According to PBEsol, FeNbW (Imma) has an average volume per atom of 14.6 A^3/atom.
At the rSCAN level, AlB2 (P6/mmm) shows an average volume per atom of 8.4 A^3/atom.
According to PBEsol, Au2PdInSb (P3m1) has an average volume per atom of 21.2 A^3/atom.
At the r2SCAN+SOC level, Sc2C3N6 (R-3c) shows an average volume per atom of 13.5 A^3/atom.
According to PBEsol, Al2CuW (I4/mmm) has an average volume per atom of 14.1 A^3/atom.
According to PBEsol, LaN2 (I4/mmm) has an average volume per atom of 14.0 A^3/atom.
According to PET-OMat-S (machine-learned potential), PdMgO3 (R-3) has an average volume per atom of 10.8 A^3/atom.
According to HSE06, Y2N (R-3m) has an average volume per atom of 20.9 A^3/atom.
According to r2SCAN, AlZn3 (Pm-3m) has an average volume per atom of 14.9 A^3/atom.
According to PET-MAD-S 1.6 (machine-learned potential), Ti4NbMo3C4 (R3m) has an average volume per atom of 12.8 A^3/atom.
At the PBEsol level, Zn2Ca2SiGe (C2/m) shows an average volume per atom of 20.7 A^3/atom.
At the r2SCAN+D3(BJ) level, SbAs3O4F4 (P1) shows an average volume per atom of 16.6 A^3/atom.